Calculated properties

Task: estimate the HSE06 hybrid DFT result for O_i in an a-Al2O3 stack with TiN(001) electrodes on both sides (2.0 Å from the outermost atomic plane of the electrode at interface 2, 8.6×10¹³ cm⁻²) (remark: one site in one model).
Answer: number of Bader electrons that the electrode gains from the defect -1.25 and Bader charge of the O atom -1.51 e

Q: What does r2SCAN meta-GGA give for the complex formed by a tin-for-gallium substitution and a vacant oxygen site in IGZO (P2/m) (row-ordered Ga/Zn, charge state +1, at the O site coordinated by 2 Ga (1.88–2.15 Å) and 2 Zn (1.97 Å)) (remark: such values missed their lab check, which had only other elements)?
A: The initial-state Zn 2p binding-energy shift from the perfect crystal (mean over 2 atoms 2.4 Å from the defect's centre) is 1.21 eV, the initial-state Ga 2p binding-energy shift from the perfect crystal (one atom 2.7 Å from the defect's centre) is 0.66 eV and the initial-state Ga 2p binding-energy shift from the perfect crystal (mean over 2 atoms 3.5 Å from the defect's centre) is 0.30 eV.

Task: estimate the transition-state theory on optB88-vdW//r2SCAN+rVV10 result for the reaction Mo(C6H6)2 → Mo(C6H6)* + C6H6 at a full inhibitor layer of bis(dimethylamino)dimethylsilane (bound by SiMe2(NMe2)2 + H* → SiC4H12N* + C2H7N; 1.8 per nm²), less one molecule per cell, on amorphous Al2O3 with 7.2 OH per nm² (1.11 nm² cell, gas at 10 Pa) (remark: not checked against measurements; a structure isn't fully relaxed; from a constrained structure, not a true saddle; one patch of a glass that a learned potential made; the slab has a lower form; the true top may be higher; with estimated vibrations).
Answer: log10 of the net rate per site in s⁻¹, ignoring competing reactions (150 °C) -16.5, log10 of the net rate per site in s⁻¹, ignoring competing reactions (250 °C) -11.8 and log10 of the net rate per site in s⁻¹, ignoring competing reactions (350 °C) -9.4

Task: estimate the transition-state theory on optB88-vdW//r2SCAN+rVV10 result for the reaction Hf(NMe2)4 → C8H23HfN4* + H* (by C-H scission; Hf(NMe2)4 = tetrakis(dimethylamido)hafnium) at a full inhibitor layer of trichloro(propyl)silane (bound by Si(nPr)Cl3 → SiC3H7Cl* + 2 Cl*; 1.3 per nm²), less one molecule per cell, on pristine Ru(0001) (1.57 nm² supercell, gas pressure 10 Pa) (remark: not checked against measurements; the inhibitors move aside, over an unknown barrier; with estimated vibrations).
Answer: Arrhenius activation energy of the reaction from the adsorbed state (250 °C) 0.53 eV, log10 of the rate constant of the reaction from the adsorbed state in s⁻¹ (250 °C) 8.0, log10 of the reverse rate constant in s⁻¹ (250 °C) 5.1 and log10 of the reaction probability per collision (250 °C) 0.0

Q: What does LC-ωPBE-D3(BJ)/SMD//B3LYP-D4 give for the aqueous cleavage of the Si-F bond of Si(OSiH3)3-F (a cluster model of fluorinated SiO2) by NH3 (3 additional explicit water molecules, 1 M etchant, associative mechanism) (remark: this method missed its lab check; the change with temperature is unreliable)?
A: The log10 of the Eyring rate per bond in s⁻¹ (80 °C, 1 mol/L of etchant) is -2.2.

Task: estimate the HSE06 hybrid DFT result for indium-doped wurtzite AlN (25% of cation sites) with dopants only in alternate basal planes (Al36In12N48 periodic cell, no epitaxial constraint, relaxed lattice, free of domain walls) (remark: not checked against measurements).
Answer: elastic constant C11 340 GPa, elastic constant C12 129 GPa, elastic constant C13 105 GPa, elastic constant C33 359 GPa and elastic constant C44 94 GPa

Task: estimate the HSE06 on r2SCAN geometries result for a Ga atom (bonded to 4 O; 3.06 Å from the defect) at an O vacancy holding one H (charge -1; as H on metal; the missing O was bonded to 4 Zn; nearest metals Zn at 1.7 Å, Zn at 2.1 Å, Zn at 2.2 Å, Zn at 2.7 Å and Ga at 3.1 Å) in a-GaZnO (Ga:Zn = 1:5) (remark: such values missed their lab check; a learned potential made the glass; it may ionize in a larger cell; metals trap two of the electrons, and in HSE06 such forms are almost never as stable as charge +1).
Answer: quadrupole coupling C_Q of ⁷¹Ga -19.4 MHz

Task: estimate the B2GP-PLYP-D3(BJ)//ωB97X-D3(BJ) result for the gas-phase dissociation Pt(acac)2 → Pt(acac) + acac (acac: acetylacetonato) (remark: not checked against measurements).
Answer: bond dissociation energy at 0 K 5.03 eV

Task: estimate the transition-state theory on rev-vdW-DF2//r2SCAN+rVV10 result for the reaction O-H* + Ru(EtCp)2 → O-Ru(EtCp)* + EtCpH (Ru(EtCp)2 = bis(ethylcyclopentadienyl)ruthenium) at a full inhibitor layer of butylphosphonic acid (bound by BuPO3H2 + OH* → PC4H10O3* + H2O; 1.4 per nm²), less one molecule per cell, on model native oxide of W: a-WO3, 4.1 OH nm⁻² (1.46 nm² supercell, gas pressure 10 Pa) (remark: not checked against measurements; one patch of a glass that a learned potential made; the separated products may be too high; with estimated vibrations).
Answer: Arrhenius activation energy of desorption of the gaseous product (250 °C) 0.74 eV and log10 of the rate constant of desorption of the gaseous product in s⁻¹ (250 °C) 12.5

Task: estimate the optB88-vdW//rev-vdW-DF2 result for surface decomposition of SiClCH2CHCH2* to SiCH2CHCH2* + Cl* on the Si termination of CoSi2(111) (remark: not checked against measurements).
Answer: reaction energy (each species adsorbed separately) 0.22 eV

Task: estimate the RPBE on r2SCAN geometries result for migration of the copper interstitial in tantalum (P42/mnm) (remark: not checked against measurements; activation energies built on it missed their lab check).
Answer: migration barrier (along [001]) 0.83 eV and migration barrier (in all three dimensions) 0.98 eV

Task: estimate the transition-state theory on PBEsol result for Cu/Cu(100), single adatom at a close-packed step with alternating Cu and Ta edge atoms (remark: the same calculation in r2SCAN+rVV10 missed its lab check on barriers; the added element's arrangement is assumed).
Answer: rate per path of hopping along the step's foot (25 °C) 1.4e+08 s⁻¹, rate per path of hopping along the step's foot (100 °C) 1.1e+09 s⁻¹, rate per path of hopping along the step's foot (250 °C) 1.1e+10 s⁻¹ and rate per path of hopping along the step's foot (400 °C) 3.8e+10 s⁻¹

Task: estimate the r2SCAN+rVV10 on r2SCAN geometries result for interstitial Ir in amorphous SiO2 (total charge +2, E_F halfway between the band edges, sample mean over cells with the metal at each cell's lowest-energy site) (remark: not checked against measurements; a learned potential made the glass).
Answer: solution energy (against bulk Ir) 7.53 eV and solution energy (against a free Ir atom) -0.04 eV

Task: estimate the scalar-relativistic CCSD(T) result for the calcium–vanadium neutral-atom pair in isolation (ΔE = E_pair − ΣE_atom, lowest electronic state identified) (remark: not checked against measurements).
Answer: interaction energy (0.3 Å apart) 3640.9 eV, interaction energy (0.35 Å apart) 2466.5 eV, interaction energy (0.4 Å apart) 1719.2 eV, interaction energy (0.45 Å apart) 1238.7 eV, interaction energy (0.5 Å apart) 921.7 eV and interaction energy (0.6 Å apart) 539.9 eV

Task: estimate the harmonic transition-state theory on r2SCAN+rVV10//rev-vdW-DF2 result for the reaction CH2CNC* → CH2C* + CN* on Al-terminated RuAl(100) (remark: the same calculation in rev-vdW-DF2 missed its lab check on barriers).
Answer: log10 of the forward rate constant in s⁻¹ (200 °C) 0.7, log10 of the forward rate constant in s⁻¹ (300 °C) 2.6, log10 of the forward rate constant in s⁻¹ (400 °C) 4.0 and log10 of the backward rate constant in s⁻¹ (300 °C, per site at unit coverages) -0.6

Task: estimate the transition-state theory on rev-vdW-DF2//r2SCAN+rVV10 result for the reaction C4H11O3Si* + H* → Si(nBu)(OH)3 at a full inhibitor layer of butyltrihydroxysilane (bound by Si(nBu)(OH)3 + H* → SiC4H11O2* + H2O; 2.8 per nm²) on amorphous SiO2 with 4.1 OH/nm² (1.45 nm² supercell) (remark: r2SCAN+rVV10 missed its lab check on layers' densities and losses; one patch of a glass that a learned potential made; the slab has a lower form).
Answer: Arrhenius activation energy of desorption of the gaseous product (250 °C) 1.24 eV and log10 of the rate constant of desorption of the gaseous product in s⁻¹ (250 °C) 7.4

Q: What does r2SCAN+rVV10 give for the short-circuited Ru(0001)/Pca2_1-Hf0.5Zr0.5O2(111)/Ru(0001) heterostructure (6 cation planes thick, ordered alloy, hcp Ru strained to fit the film, abrupt single-domain model, polarization counted from cubic fluorite, with Nb in place of all the outermost cations and 1/2 O added for each outermost cation at its top interface) (remark: not checked against measurements)?
A: The difference between the polarities in the two interfaces' mean electron barrier (polarized up minus down) is 0.15 eV, the energy difference between the polarities (polarized up minus down) is -0.51 J/m² and the voltage on the top electrode that makes both polarities equally stable (to first order) is 0.68 V.

Q: What does DFT (PBEsol) give for rutile TiO2 ((110) film at +3% biaxial strain, space group Ima2, the ideal rutile cell's axes a ≤ b, single domain at 0 K and fixed strain) (remark: the same calculation in r2SCAN+rVV10 missed its lab check; the cell is polar, so this may be a frozen ferroelectric's response; undoped rutile TiO2 comes out much too soft)?
A: The lowest principal static permittivity is 109, the middle principal static permittivity is 141 and the highest principal static permittivity is 372.

Task: estimate the LAK ΔSCF on r2SCAN geometries result for a W atom (bonded to 1 H at 1.97 Å, 2 O at 2.00 to 2.60 Å and 6 W at 2.68 to 3.29 Å; bonded to the added H; in the electrode's outer plane that the polarization points towards) at H on O's site (1.1 Å outside the electrode's outer plane that the polarization points towards) in a stack of orthorhombic-phase Hf0.5Zr0.5O2 layer contacted on both sides by W(001), with oxygen added at 6.0 atoms nm⁻² (remark: atoms' shifts narrowly missed their lab check; one small model of the interface; the stack has a lower, rebuilt form; includes a wider rearrangement of the stack).
Answer: core-level W 4f binding-energy shift (relative to the same atom without the defect) 0.04 eV

Task: estimate the rev-vdW-DF2 result for Ni(111)-adsorbed SiH3OCH(CH2N(CH3)2)(CH3) (remark: this method missed its lab check on binding energies).
Answer: harmonic free energy of adsorption at 10 Pa (200 °C) 0.42 eV, harmonic free energy of adsorption at 10 Pa (300 °C) 0.68 eV and harmonic free energy of adsorption at 10 Pa (400 °C) 0.93 eV

Q: What does r2SCAN+rVV10 give for P21/c Hf0.5Zr0.5O2 co-doped with 6.25% Gd and 6.25% Ga on the cation sublattice, charge-compensated by vacancies on 3.12% of O sites (zero stress, one Hf14Zr14Gd2Ga2O62 special quasirandom structure (SQS))?
A: The mean static permittivity (at fixed strain) is 19.5, the lowest principal static permittivity (at fixed strain) is 16.3, the middle principal static permittivity (at fixed strain) is 20.8 and the highest principal static permittivity (at fixed strain) is 21.5.

Q: What does DFT (PBEsol) give for B2 ScCu (Pm-3m) (remark: not checked against measurements)?
A: The product ρλ of resistivity and mean free path (constant mean free path) is 9.51 ×10⁻¹⁶ Ω m².

Task: estimate the rev-vdW-DF2 result for loss of one Br atom from adsorbed SiBr2N(CH3)2 to the surface, forming SiBrN(CH3)2* and Br*, on Si-terminated WSi2(112) in the tetragonal phase.
Answer: Si-Br distance in the transition state (breaking bond) 2.53 Å, magnitude of the transition state's imaginary frequency (rigid slab) 18 cm-1, net Bader charge on the adsorbate in the transition state -0.52 e and zero-point correction to the forward barrier -0.02 eV

Q: What does HSE06 + Boltzmann transport with a constant mean free path give for D022 TaNi3 (I4/mmm) (r2SCAN structure) (remark: not checked against measurements)?
A: The transverse orbital magnetoresistance Δρ/ρ (averaged over three axes, with field times mean free path at 100 T nm) is 0.19 %, the transverse orbital magnetoresistance Δρ/ρ (averaged over three axes, with field times mean free path at 1000 T nm) is 12 %, the longitudinal orbital magnetoresistance Δρ/ρ (averaged over three axes, with field times mean free path at 100 T nm) is 0.15 % and the longitudinal orbital magnetoresistance Δρ/ρ (averaged over three axes, with field times mean free path at 1000 T nm) is 10 %.

Q: What does r2SCAN+rVV10 give for the ligand transfer F* + Si(CH3)4 → CH3* + SiF(CH3)3, which hands CH3 to a top Hf atom (originally bonded to 5 F and 3 O) on fluorinated m-HfO2(-111), F areal density 18.3 × 10¹⁴ cm⁻² (1.31 nm² surface cell) (remark: not checked against measurements; the starting site has a lower form; the surface is metastable, as it has a lower form)?
A: The adsorption energy before reaction (negative if bound) is -0.41 eV and the reaction energy (from the separated reactants to the separated products, in the surface's lowest form found) is 0.71 eV.

Q: What does r2SCAN+rVV10 give for a single Ru adatom on Co(0001) with W in a quarter of its top layer (remark: this method missed its lab check on metal adatoms; functionals disagree on its spin; the added element's arrangement is assumed)?
A: The adsorption energy from the free atom (negative if bound) is -5.219 eV.

Task: estimate the PBEsol on HSE06 geometries result for the complex formed by a nitrogen-for-oxygen substitution and a vacant oxygen site in rutile germanium dioxide (P42/mnm) (charge +2, spin 1/2, about C2v symmetry, nucleus: O with 3 Ge at 1.87 to 1.93 Å, 2.77 Å from the atom with the most spin, mean of 4 alike).
Answer: isotropic ¹⁷O hyperfine coupling a -0.51 MHz, axial ¹⁷O hyperfine coupling b (A∥ = a + 2b) -3.02 MHz, quadrupole coupling eQVzz/h of ¹⁷O 7.26 MHz and net spin on the atom (in its Voronoi cell) 0.015 electrons

Q: What does DFT-LDA give for w-AlN:Sc with Sc at 8.33% of cation sites ((0001) layer biaxially strained by -3%, one quasi-random Al44Sc4N48 structure, one polar domain) (remark: not checked against measurements)?
A: The elastic constant C11 is 414 GPa, the elastic constant C12 is 185 GPa, the elastic constant C13 is 131 GPa, the elastic constant C33 is 406 GPa and the elastic constant C44 is 92 GPa.

Task: estimate the r2SCAN-D4//PBE0-D3(BJ) result for the gas-phase reaction PbH2 → Pb + H2 (remark: not checked against measurements; the products need a change of spin).
Answer: activation enthalpy at 298 K (one step) 79.2 kJ/mol

Task: estimate the r2SCAN+rVV10 result for H-capped Si0.5Ge0.5(100)-(2×1) (one H per dimer atom) after uptake of 4.9 HF per nm² (1.23 nm² surface cell) (remark: a rebuilt layer, which a real surface needn't reach; from a provisional projection; one random arrangement of the alloy).
Answer: mean ICOHP of the intact back bonds to Ge before the modification (lifted surface Si bonded to 3 F of the added atoms) -5.14 eV and mean ICOHP of the intact back bonds to Ge after the modification (lifted surface Si bonded to 3 F of the added atoms) -6.21 eV

Q: What does r2SCAN + Landauer transport give for the Σ21 (541)[-111] symmetric tilt grain boundary in fcc Rh (remark: this method missed its lab check; a lower structure may exist)?
A: The specific resistance is 0.307 fΩ m², the mean electron reflection probability is 41.6 % and the Landauer conductance per area is 1.354 ×10¹⁵ S/m².

Q: What does r2SCAN+rVV10 give for the reaction Si-O + H2O → Si-OH + H-O of one molecule with one Si-O bond in x = 1.75 composition of a-SiOₓ modeled by Si40O70 (at one 1.64 Å bond picked for a low transition state and for a low product, with the attacked Si bonded to 3 O and 1 Si, and the leaving O to 2 Si at an angle of 139° to the bond) (remark: this method missed its lab check on reaction energies; the glass is a bond-switching model)?
A: The reaction energy (from the free gas and the empty glass, negative if favourable) is -0.71 eV.